crystal & symmetry & theory & result \\
\hline
hexagonal O8SiSn6 & P63mc, no. 186 & HSE06 & electronic permittivity 4.92; refractive index 2.22; birefringence 0.030; reflectance below the gap 0.143; electronic polarisability 37.2 Å³ per formula unit \\
Rb2SbF5 & Cmcm & r²SCAN & electronic permittivity 2.32; ionic permittivity 4.57; refractive index 1.52; birefringence 0.052; reflectance below the gap 0.043; electronic polarisability 10.9 Å³ per formula unit \\